{"compound": "initially bare CoSi2(111), ending in a Si-Co-Si trilayer, after adsorbing 3.6 H per nm²", "system": "1.10 nm² cell", "method": "r²SCAN+rVV10", "remark": "from a provisional projection", "mean H-Co ICOHP (added H bonded to 1 Co and 1 Si) [eV]": -1.65, "mean H-Co bond order ICOBI (added H bonded to 1 Co and 1 Si)": 0.24, "mean H-Si ICOHP (added H bonded to 1 Co and 1 Si) [eV]": -3.73, "mean H-Si bond order ICOBI (added H bonded to 1 Co and 1 Si)": 0.48}